Computed values

When substitutional cobalt on the nickel site in NiCu2 (Fm-3m, #225) (1-in-8 replacement) is calculated with DFT (LDA), the lattice constant a is 5.319 Å, the mean distance from the doped site to its 8 nearest neighbours is 2.302 Å and the change in volume per atom is 0.024 %.